1. clean Cu(100) surface, inhibitor layer of aniline (bound by aniline → C6H6N* + ½ H2), grafting density 1.0 molecules/nm², 1.01 nm² simulation cell: r2SCAN+rVV10 average N-Cu distance in the surface bonds 1.99 Å, average C-Cu distance in the surface bonds 2.22 Å, mean q$_{B}$ of the largest adsorbed fragment of each molecule -0.53 e, μ$_{cell}$(inhibited) − μ$_{cell}$(uninhibited), positive for the positive end outward 0.50 e Å